First-principles data

## TiSn3S6Se2 (P3m1)
r2SCAN+D3(BJ) results
cell parameter a: 3.650 Å
lattice constant c: 23.90 Å